Computed values

GaN, Sc-N pair (Sc_Ga–N_i), charge 0, spin 1/2, about C1 symmetry, nucleus: Ga with 4 N at 1.91 to 1.96 Å, 4.39 Å from the atom with the most spin / DFT-HSE06 / ⁶⁹Ga quadrupole coupling constant: 7.49 MHz / ηQ: 0.37 / Voronoi atomic spin population ρ: 0.002 electrons / integrated s spin density inside the atomic PAW sphere: 0.001 electrons / p-projected spin magnetization within the atom's PAW sphere: 0.002 electrons